DFT results

- amorphous InGaZnO4 of low density (5.53 g/cm³), O atom (bonded to 2 In, 1 Ga and 1 Zn; 3.95 Å from the defect) at an O vacancy (charge 0; the missing O was bonded to 1 In, 1 Ga and 1 Zn; nearest metals Ga at 1.6 Å, In at 1.8 Å, Zn at 1.9 Å, Zn at 3.1 Å and Zn at 3.1 Å): HSE06 on r2SCAN geometries (remark: such values missed their lab check; a learned potential made the glass; includes a lasting rearrangement of the glass) ¹⁷O NMR quadrupolar coupling parameter C_Q -2.67 MHz